Simulation summary

Task: estimate the LAK result for Br3I3Mg2Mn (space group P1, triclinic) (remark: doubtful: it includes the strain energy of another functional's geometry).
Answer: formation energy per atom -1.45 eV per atom

Task: estimate the GGA-PBEsol result for Mg4IrRh3 (space group R-3m).
Answer: average DOS within approximately ±0.4 eV of the Fermi level 0.809 states/eV per atom

Task: estimate the r²SCAN result for a neutral lutetium-on-aluminum antisite defect (LuAl) in AlLuSi (space group Cmcm, orthorhombic) (relative to the pure elements, supercell of 36 atoms).
Answer: E_form 0.87 eV

Q: What does HSE give for a neutral interstitial carbon atom (C_{i}) in Al3Cu3Ni2 (space group P-62m, hexagonal) (24 atoms per supercell)?
A: The average DOS within approximately ±0.4 eV of the Fermi level is 0.264 states/eV per atom.

Task: estimate the HSE result for tantalum on the zirconium site (TaZr) in Pt5SbZr (space group P4/mmm, tetragonal) (1/4 substitution).
Answer: substitution energy 1.77 eV

Q: What does MACE-MPA-0 (machine-learned potential) give for a neutral Ge vacancy in Pt2Ge (space group I4/mmm) (24-atom cell, Ge-rich)?
A: The E_form is 2.35 eV.

Task: estimate the r²SCAN result for a neutral Y vacancy (next to 12 Fe, 3 Nb and 1 Y) in Y3NbFe8 (space group Cm) (36-atom cell).
Answer: average DOS within approximately ±0.4 eV of the Fermi level 0.793 states/eV per atom, spin polarisation near the Fermi level -52.21 %, net spin magnetisation per cell 43.68 μ_B and largest local magnetic moment (spin contribution) 2.655 μ_B

Task: estimate the r²SCAN+rVV10 result for the Mo2V7 (001) surface (space group C2/m, monoclinic) (8.5 Å thin film).
Answer: calculated Eg 0.00 eV